Simulation summary

r2SCAN, of the electrons alone gives VRbTeO6 (Ima2) an optical anisotropy Δn of 0.098 and a refractive index n of 2.104.

r2SCAN, of the electrons alone predicts that PbI2 (R3m) has an optical anisotropy Δn of 0.116 and a refractive index n of 2.367. Measurements on PbI2 (P-3m1) find a refractive index of 2.7.

r2SCAN, of the electrons alone predicts that Ba2BN2Cl (R-3m) has an optical anisotropy Δn of 0.015 and a refractive index n of 1.841.

HSE06, of the electrons alone, at long wavelengths gives Na2HgO2 (I4/mmm) an optical anisotropy Δn of 0.180 and a refractive index n of 1.787.

r2SCAN, of the electrons alone, at long wavelengths gives aluminum orthovanadate (AlVO4) (P2/c) an optical anisotropy Δn of 0.326 and a refractive index n of 2.505.

r2SCAN, of the electrons alone, at long wavelengths predicts that TaOCl3 (Immm) has an optical anisotropy Δn of 0.180 and a refractive index n of 1.926.

r2SCAN, of the electrons alone, at long wavelengths predicts that RbCl5 (Cm) has an optical anisotropy Δn of 0.917 and a refractive index n of 1.869.

r2SCAN, of the electrons alone, at long wavelengths gives Sn2BiNaTe4 (C2/m) an optical anisotropy Δn of 0.890 and a refractive index n of 5.183.

r2SCAN, of the electrons alone, at long wavelengths gives HfCsIO6 (P2/c) an optical anisotropy Δn of 0.050 and a refractive index n of 1.928.

r2SCAN, of the electrons alone predicts that AsPS3 (P1) has an optical anisotropy Δn of 0.673 and a refractive index n of 2.473.

r2SCAN, of the electrons alone, at long wavelengths predicts that AlBeF5 (Cmc2_1) has an optical anisotropy Δn of 0.006 and a refractive index n of 1.332.

r2SCAN, of the electrons alone, at long wavelengths gives NaCu2NbS4 (P-42m) an optical anisotropy Δn of 0.557 and a refractive index n of 2.193.

r2SCAN, of the electrons alone, at long wavelengths predicts that MgZnSi2O6 (R-3) has an optical anisotropy Δn of 0.002 and a refractive index n of 1.541.

r2SCAN, of the electrons alone, at long wavelengths gives ZnCaPCl (P6_3mc) an optical anisotropy Δn of 0.405 and a refractive index n of 2.411.

r2SCAN, of the electrons alone, at long wavelengths gives Cs3HfTe3I (P63) an optical anisotropy Δn of 1.094 and a refractive index n of 2.455.

r2SCAN, of the electrons alone gives LiO2 (C2/m) an optical anisotropy Δn of 0.652 and a refractive index n of 1.862.

HSE06, of the electrons alone, at long wavelengths predicts that Nowotny–Juza CdLiP has an optical anisotropy Δn of 0.000 and a refractive index n of 2.970.

r2SCAN, of the electrons alone, at long wavelengths predicts that potassium triborate (KB3O5) (Cm) has an optical anisotropy Δn of 0.070 and a refractive index n of 1.451.

r2SCAN, of the electrons alone, at long wavelengths gives cesium selenocyanate (CsSeCN) (P4mm) an optical anisotropy Δn of 0.329 and a refractive index n of 1.692.

r2SCAN, of the electrons alone, at long wavelengths gives CdGaAlTe4 (I-4) an optical anisotropy Δn of 0.008 and a refractive index n of 2.828.

r2SCAN, of the electrons alone, at long wavelengths predicts that GaKSe2 (C2/c) has an optical anisotropy Δn of 0.300 and a refractive index n of 2.099.

HSE06, of the electrons alone, at long wavelengths predicts that bismuth tantalate (BiTaO4) (P-1) has an optical anisotropy Δn of 0.103 and a refractive index n of 2.261.

r2SCAN, of the electrons alone, at long wavelengths gives LuTlSe2 (R-3m) an optical anisotropy Δn of 0.157 and a refractive index n of 2.750.

r2SCAN, of the electrons alone predicts that ZrTiS6 (Pm) has an optical anisotropy Δn of 0.784 and a refractive index n of 2.868.